Computed values

## K$_{2}$SrCd$_{2}$O$_{4}$ in C2/m
DFT (r2SCAN) results
net magnetization: 0.00 μB/atom

## chalcopyrite CuBSe$_{2}$ in I$\bar{4}$2d
DFT (r2SCAN) results
formation energy: -0.19 eV atom⁻¹